Task: estimate the DFT-HSE06 result for BaBi2ZrO6 (R-3).
Answer: calculated energy band gap 3.9 eV